Calculated properties

Calculations on a neutral As vacancy (site 3 of 4) in InAl5P2As4 [Pm] (24-atom cell) with HSE06 yield a calculated largest eigenvalue gap in the neighborhood of the Fermi level of 0.571 eV and a calculated energy separation between the highest filled and lowest empty states of 0.000 eV.

With BLYP, we obtain for a Bi substitutional on Sr (BiSr) in BaSr₂AlO₄F [No. 140] (site fraction 1/8) a calculated largest eigenvalue gap in the neighborhood of the Fermi level of 2.333 eV and a calculated energy separation between the highest filled and lowest empty states of 0.525 eV.

Calculations on a neutral N vacancy (site 1 of 7) in Y2Sc4InN7 [Imm2] (28-atom cell) with HSE06 yield a calculated largest eigenvalue gap in the neighborhood of the Fermi level of 0.653 eV and a calculated energy separation between the highest filled and lowest empty states of 0.000 eV.

With HSE06+D3, we obtain for a P substitutional on As (PAs) in AsOF [No. 14] (site fraction 1/8) a calculated largest eigenvalue gap in the neighborhood of the Fermi level of 5.098 eV and a calculated energy separation between the highest filled and lowest empty states of 5.098 eV.

Calculations on InGaAl3N5 [Cm] with DSH yield a calculated largest eigenvalue gap in the neighborhood of the Fermi level of 3.677 eV and a calculated energy separation between the highest filled and lowest empty states of 3.677 eV.

Calculations on Ti₂PtNiSi₂ [No. 160] with PBEsol yield a calculated largest eigenvalue gap in the neighborhood of the Fermi level of 0.901 eV and a calculated energy separation between the highest filled and lowest empty states of 0.901 eV.

Calculations on InGa₅AsSb₅ [No. 156] with PBE0-1/3 yield a calculated largest eigenvalue gap in the neighborhood of the Fermi level of 0.991 eV and a calculated energy separation between the highest filled and lowest empty states of 0.991 eV.

With r²SCAN+rVV10, we obtain for a neutral O monovacancy (VO) in Cr₂TiO₄ [No. 15] (28-site supercell) (remark: doubtful: it relaxed to a cell whose proportions differ from the given one's by over 8%) a calculated largest eigenvalue gap in the neighborhood of the Fermi level of 0.755 eV and a calculated energy separation between the highest filled and lowest empty states of 0.755 eV.

Calculations on neutral antisite Na on the Ag sublattice (NaAg) in Na₄Ag₂PSb [No. 38] (32-site supercell) with HSE03+SOC yield a calculated largest eigenvalue gap in the neighborhood of the Fermi level of 0.765 eV and a calculated energy separation between the highest filled and lowest empty states of 0.765 eV.

Calculations on a Hg substitutional on Zn (HgZn) (next to 2 Se and 2 Te) in Zn₄SSe₂Te [No. 38] (site fraction 1/16) with PBEsol yield a calculated largest eigenvalue gap in the neighborhood of the Fermi level of 0.357 eV and a calculated energy separation between the highest filled and lowest empty states of 0.357 eV.

With GW (G₀W₀@r²SCAN), we obtain for a P substitutional on O (PO) (site 1 of 4) in La₂TaNbO₈ [No. 3] (6.25% P doping) a calculated largest eigenvalue gap in the neighborhood of the Fermi level of 1.390 eV and a calculated energy separation between the highest filled and lowest empty states of 1.373 eV.

Calculations on a neutral In vacancy (site 1 of 2) in Y2In3Al3N8 [P-4] (32-atom cell) with HSE06 yield a calculated largest eigenvalue gap in the neighborhood of the Fermi level of 1.651 eV, a calculated energy separation between the highest filled and lowest empty states of 1.651 eV, a net μ_spin per cell of 1 μB and a maximum site-projected spin moment of 0.401 μB.

Calculations on Pb substituting for Sn in Ca2SnO4 [Imma] (1 in 4) with TPSSh yield a calculated largest eigenvalue gap in the neighborhood of the Fermi level of 2.887 eV and a calculated energy separation between the highest filled and lowest empty states of 2.887 eV. As measured, undoped Ca2SnO4 (Pbam) has a band gap of 5.05 eV.

Calculations on a Rb substitutional on Ba (RbBa) in LiBaAs [No. 187] (site fraction 1/8) with HSE06 yield a calculated largest eigenvalue gap in the neighborhood of the Fermi level of 1.296 eV and a calculated energy separation between the highest filled and lowest empty states of 0.000 eV.

Calculations on a nanosheet of Ti₂TeSe₆ with mBEEF yield a calculated largest eigenvalue gap in the neighborhood of the Fermi level of 0.430 eV and a calculated energy separation between the highest filled and lowest empty states of 0.430 eV.

With DD-r²SCANH, we obtain for rocksaline MgMoN₂ a calculated largest eigenvalue gap in the neighborhood of the Fermi level of 1.212 eV and a calculated energy separation between the highest filled and lowest empty states of 1.212 eV.